tetragonal ordered InAs<sub>0.25</sub>Sb<sub>0.75</sub> (I-42m); DFT-PBEsol; volume: 32.9 Å³/atom